- gaseous HfCl(OH)2, name: chlorodihydroxohafnium: B2GP-PLYP-D3(BJ)//ωB97X-D3(BJ) (remark: not checked against measurements) vertical ionization energy 7.11 eV, adiabatic ionization energy 6.88 eV, vertical electron affinity 0.64 eV, adiabatic electron affinity 0.77 eV, anion vertical detachment energy 1.29 eV
- gaseous InMe(O2CH), name: (formato)(methyl)indium: PBE0-D3(BJ)//ωB97X-D3(BJ) (remark: not checked against measurements) vertical ionization energy 7.80 eV, adiabatic ionization energy 6.76 eV, vertical electron affinity 1.32 eV, adiabatic electron affinity 1.83 eV, anion vertical detachment energy 2.23 eV
- gaseous POI, name: iodooxophosphorus: ωB97M-V//ωB97X-D3(BJ) (remark: not checked against measurements) vertical ionization energy 10.00 eV, adiabatic ionization energy 9.55 eV, vertical electron affinity 1.38 eV, adiabatic electron affinity 1.72 eV, anion vertical detachment energy 1.93 eV
- gaseous SiH(NHtBu), name: (tert-butylamido)hydridosilicon: ωB97M-V//ωB97X-D3(BJ) (remark: not checked against measurements) vertical ionization energy 8.37 eV, adiabatic ionization energy 7.97 eV
- gaseous GaBr3(PMe3), name: tribromo(trimethylphosphine)gallium: PBE0-D3(BJ)//ωB97X-D3(BJ) (remark: not checked against measurements) vertical ionization energy 9.09 eV, adiabatic ionization energy 8.77 eV, adiabatic electron affinity 0.92 eV, anion vertical detachment energy 2.39 eV
- gaseous W(NO), name: nitrosyltungsten: r²SCAN-D4//ωB97X-D3(BJ) (remark: not checked against measurements; a ground state's spin is unsure) vertical ionization energy 8.22 eV, adiabatic ionization energy 8.16 eV, vertical electron affinity 1.43 eV, adiabatic electron affinity 1.49 eV, anion vertical detachment energy 1.50 eV
- gaseous Pd(O2CH), name: (formato)palladium: PBE0-D3(BJ)//ωB97X-D3(BJ) (remark: not checked against measurements) vertical ionization energy 9.34 eV, adiabatic ionization energy 9.06 eV, adiabatic electron affinity (the anion is rearranged) 1.46 eV, anion vertical detachment energy (the anion is rearranged) 1.95 eV
- gaseous Ir(allyl)(CO)3, name: (allyl)tricarbonyliridium: PBE0-D3(BJ)//ωB97X-D3(BJ) (remark: not checked against measurements) vertical ionization energy 8.20 eV, adiabatic ionization energy 7.61 eV, adiabatic electron affinity (the anion is rearranged) 0.81 eV, anion vertical detachment energy (the anion is rearranged) 1.62 eV
- gaseous Nb(NMe2)4, name: tetrakis(dimethylamido)niobium: ωB97M-V//ωB97X-D3(BJ) (remark: not checked against measurements) vertical ionization energy 5.73 eV, adiabatic ionization energy 4.98 eV
- gaseous Zr(SiH3)4, name: tetrakis(silyl)zirconium: PBE0-D3(BJ)//ωB97X-D3(BJ) (remark: not checked against measurements) vertical ionization energy 8.65 eV, adiabatic ionization energy (the cation is rearranged) 5.97 eV, vertical electron affinity 2.15 eV, adiabatic electron affinity 2.52 eV, anion vertical detachment energy 2.67 eV
- gaseous B(iPr)Cl2, name: dichloro(isopropyl)borane: B2GP-PLYP-D3(BJ)//ωB97X-D3(BJ) vertical ionization energy 10.77 eV, adiabatic ionization energy 9.85 eV
- gaseous MoF4(NH2), name: amidotetrafluoromolybdenum: ωB97M-V//ωB97X-D3(BJ) (remark: not checked against measurements) vertical ionization energy 9.93 eV, adiabatic ionization energy 9.58 eV, vertical electron affinity 1.91 eV, adiabatic electron affinity 2.59 eV, anion vertical detachment energy 3.17 eV